First-principles data

We ran r²SCAN on Ir2WZn (space group P4/mmm) and found that its unscreened plasma energy of free electrons is 6.97 eV, its least unscreened plasma energy over polarisations is 6.55 eV, its sunlight absorbed by an opaque piece is 37 %, its daylight through a 10 nm film is 14 %, its width of hyperbolic range is 0.00 eV and its mean interband ε2 from 800 to 2500 nm is 23. When LaMgPt2Zn2 (space group P-3m1) is calculated with r²SCAN, the unscreened plasma energy of free electrons is 4.81 eV, the least unscreened plasma energy over polarisations is 3.68 eV, the lowest plasmon is 13.11 eV, the plasmonic quality −ε1/ε2 at 633 nm is 0.38, the sunlight absorbed by an opaque piece is 38 % and the daylight through a 10 nm film is 30 %. We ran r²SCAN on TaFe4Pt (space group F-43m) and found that its unscreened plasma energy of free electrons is 2.97 eV, its plasmonic quality −ε1/ε2 at 633 nm is 0.02, its sunlight absorbed by an opaque piece is 38 %, its daylight through a 10 nm film is 17 % and its mean interband ε2 from 800 to 2500 nm is 61. When Y2TiIr2 (space group C2/c) is calculated with r²SCAN, the unscreened plasma energy of free electrons is 2.39 eV, the least unscreened plasma energy over polarisations is 2.13 eV, the lowest plasmon is 13.40 eV, the sunlight absorbed by an opaque piece is 45 %, the daylight through a 10 nm film is 27 % and the width of hyperbolic range is 0.00 eV. We ran r²SCAN on Au6Ca5 (space group Immm) and found that its unscreened plasma energy of free electrons is 4.30 eV, its least unscreened plasma energy over polarisations is 3.96 eV, its lowest plasmon is 10.62 eV, its plasmonic quality −ε1/ε2 at 633 nm is 0.15, its sunlight absorbed by an opaque piece is 40 % and its daylight through a 10 nm film is 47 %. When Al2RhSr (space group Cmcm) is calculated with r²SCAN, the unscreened plasma energy of free electrons is 4.43 eV, the least unscreened plasma energy over polarisations is 2.48 eV, the lowest plasmon is 13.36 eV, the plasmonic quality −ε1/ε2 at 633 nm is 0.73, the sunlight absorbed by an opaque piece is 40 % and the daylight through a 10 nm film is 49 %. When filled beta-manganese Co2Mo3N is calculated with r²SCAN, the unscreened plasma energy of free electrons is 1.71 eV, the sunlight absorbed by an opaque piece is 36 %, the daylight through a 10 nm film is 12 % and the mean interband ε2 from 800 to 2500 nm is 63. We ran r²SCAN on La3Rh7Ir2 (space group R-3m) and found that its unscreened plasma energy of free electrons is 3.29 eV, its least unscreened plasma energy over polarisations is 3.00 eV, its lowest plasmon is 10.32 eV, its plasmonic quality −ε1/ε2 at 633 nm is 0.33, its sunlight absorbed by an opaque piece is 35 % and its daylight through a 10 nm film is 17 %. When AlCo4Hf (space group F-43m) is calculated with r²SCAN, the unscreened plasma energy of free electrons is 3.07 eV, the lowest plasmon is 17.28 eV, the plasmonic quality −ε1/ε2 at 633 nm is 0.24, the sunlight absorbed by an opaque piece is 39 %, the daylight through a 10 nm film is 22 % and the mean interband ε2 from 800 to 2500 nm is 53. We ran r²SCAN on PS5Y6 (space group C2/m) and found that its unscreened plasma energy of free electrons is 4.97 eV, its least unscreened plasma energy over polarisations is 4.65 eV, its lowest plasmon is 2.59 eV, its width of clear window above plasmon is 0.14 eV, its plasmonic quality −ε1/ε2 at 633 nm is 3.6 and its sunlight absorbed by an opaque piece is 28 %. We ran r²SCAN on Ag3Sc4Zn (space group P4/mmm) and found that its unscreened plasma energy of free electrons is 4.31 eV, its least unscreened plasma energy over polarisations is 3.61 eV, its lowest plasmon is 11.63 eV, its plasmonic quality −ε1/ε2 at 633 nm is 0.28, its sunlight absorbed by an opaque piece is 43 % and its daylight through a 10 nm film is 46 %. We ran r²SCAN on CoFe2Ti3 (space group P4/mmm) and found that its unscreened plasma energy of free electrons is 4.44 eV, its lowest plasmon is 15.85 eV, its sunlight absorbed by an opaque piece is 45 %, its daylight through a 10 nm film is 18 %, its width of hyperbolic range is 0.00 eV and its mean interband ε2 from 800 to 2500 nm is 21. We ran r²SCAN on Ag2F5 (space group C2/c) and found that its unscreened plasma energy of free electrons is 1.90 eV, its least unscreened plasma energy over polarisations is 1.01 eV, its lowest plasmon is 3.43 eV, its width of clear window above plasmon is 0.00 eV, its plasmonic quality −ε1/ε2 at 633 nm is 0.20 and its sunlight absorbed by an opaque piece is 60 %. We ran r²SCAN on Li4PbTl3 (space group I4/mmm) and found that its unscreened plasma energy of free electrons is 7.37 eV, its least unscreened plasma energy over polarisations is 6.87 eV, its lowest plasmon is 10.68 eV, its plasmonic quality −ε1/ε2 at 633 nm is 5.7, its sunlight absorbed by an opaque piece is 8 % and its daylight through a 10 nm film is 37 %. When Al3AuBa2Ga4 (space group P-4m2) is calculated with r²SCAN, the unscreened plasma energy of free electrons is 4.26 eV, the least unscreened plasma energy over polarisations is 2.99 eV, the lowest plasmon is 11.92 eV, the sunlight absorbed by an opaque piece is 40 %, the daylight through a 10 nm film is 19 % and the width of hyperbolic range is 0.00 eV. When Ti4NiRh3 (space group P4/mmm) is calculated with r²SCAN, the unscreened plasma energy of free electrons is 4.81 eV, the lowest plasmon is 11.87 eV, the sunlight absorbed by an opaque piece is 42 %, the daylight through a 10 nm film is 31 %, the width of hyperbolic range is 0.00 eV and the mean interband ε2 from 800 to 2500 nm is 33. When Ag4STe2 (space group C2/m) is calculated with r²SCAN, the unscreened plasma energy of free electrons is 1.88 eV, the least unscreened plasma energy over polarisations is 1.14 eV, the lowest plasmon is 12.06 eV, the sunlight absorbed by an opaque piece is 63 %, the daylight through a 10 nm film is 42 % and the width of hyperbolic range is 0.00 eV. When Ge5Sc2 (space group Pmmn) is calculated with r²SCAN, the unscreened plasma energy of free electrons is 5.02 eV, the least unscreened plasma energy over polarisations is 2.64 eV, the lowest plasmon is 16.92 eV, the plasmonic quality −ε1/ε2 at 633 nm is 0.35, the sunlight absorbed by an opaque piece is 34 % and the daylight through a 10 nm film is 21 %. When AgAu2In2MgY3 (space group Amm2) is calculated with r²SCAN, the unscreened plasma energy of free electrons is 3.77 eV, the least unscreened plasma energy over polarisations is 2.62 eV, the lowest plasmon is 11.17 eV, the plasmonic quality −ε1/ε2 at 633 nm is 0.21, the sunlight absorbed by an opaque piece is 41 % and the daylight through a 10 nm film is 26 %. When IrPtZr4 (space group P4/mcc) is calculated with r²SCAN, the unscreened plasma energy of free electrons is 2.52 eV, the least unscreened plasma energy over polarisations is 2.42 eV, the lowest plasmon is 15.06 eV, the plasmonic quality −ε1/ε2 at 633 nm is 0.24, the sunlight absorbed by an opaque piece is 38 % and the daylight through a 10 nm film is 24 %. We ran r²SCAN on Mg8Rh2Ag (space group Cmmm) and found that its unscreened plasma energy of free electrons is 4.67 eV, its least unscreened plasma energy over polarisations is 3.95 eV, its lowest plasmon is 12.14 eV, its plasmonic quality −ε1/ε2 at 633 nm is 0.41, its sunlight absorbed by an opaque piece is 33 % and its daylight through a 10 nm film is 28 %. When Rh2S6Ta9 (space group P-62m) is calculated with r²SCAN, the unscreened plasma energy of free electrons is 1.92 eV, the least unscreened plasma energy over polarisations is 1.17 eV, the lowest plasmon is 21.56 eV, the sunlight absorbed by an opaque piece is 49 %, the daylight through a 10 nm film is 25 % and the width of hyperbolic range is 0.00 eV. We ran r²SCAN on Mg15In (space group P-6m2) and found that its unscreened plasma energy of free electrons is 5.99 eV, its lowest plasmon is 11.01 eV, its plasmonic quality −ε1/ε2 at 633 nm is 3.1, its sunlight absorbed by an opaque piece is 11 %, its daylight through a 10 nm film is 22 % and its width of hyperbolic range is 0.00 eV. When AgCa2Ni (space group Amm2) is calculated with r²SCAN, the unscreened plasma energy of free electrons is 3.97 eV, the least unscreened plasma energy over polarisations is 3.17 eV, the lowest plasmon is 5.15 eV, the plasmonic quality −ε1/ε2 at 633 nm is 0.47, the sunlight absorbed by an opaque piece is 39 % and the daylight through a 10 nm film is 32 %.